DFT results

| formula | space group | system | functional | result |
|---|---|---|---|---|
| La2Mn2O3S2 | I4/mmm, No. 139 | - | TASK | electron effective mass 0.78 m_0 |
| S3SeSnV | Pm, No. 6 | - | HSE06+D3(BJ) | V/N 20.2 A^3/atom |
| CdN2Si | I-42d, No. 122 | (001) plane strained biaxially by +1.2% | LDA | V/N 11.5 A^3/atom |
| Au3InSn2 | P-6m2, No. 187 | - | r2SCAN | average DOS within approximately ±0.2 eV of the Fermi level 0.301 states/eV per atom |
| Ag5Hf | P4/mmm, No. 123 | (001) plane strained biaxially by +2% | mBEEF | average DOS within approximately ±0.2 eV of the Fermi level 0.557 states/eV per atom; avg. in-plane stress (+ = tension) 1.343 GPa |
| β-silicon nitride | P6_3/m, No. 176 | -0.75% uniaxial deformation along [11-20] | GFN1-xTB (tight binding) | ΔE vs. the undeformed cell 0.454 meV/atom; σ (uniaxial, tension positive) -1.716 GPa |
| FeRuSiZr | F-43m, No. 216 | - | r2SCAN | V/N 13.9 A^3/atom |
| cubic Laves phase Cr2Ta | - | +2% strain along the [111] axis, no transverse cell relaxation | r2SCAN | average DOS within approximately ±0.2 eV of the Fermi level 0.866 states/eV per atom; ΔE vs. the undeformed cell 6.388 meV/atom; σ (uniaxial, tension positive) 7.384 GPa |